formula	space group	case	method	remark	largest spin moment on one atom [μB]
Co1 Fe1 La2 O6	R-3	(11-20) facet, 8.2 Å thick film	r²SCAN+rVV10	-	3.835
Al1 Cr1 Ga2 O6	R3	-	r2SCAN meta-GGA	-	2.564
Br2 Co1 O3 Sb2	P-1	isolated sheet, 2 ML	HSE06 hybrid DFT	not the ground state	2.691
Mn2InTaO6	R3	-	DFT-LDA	-	4.413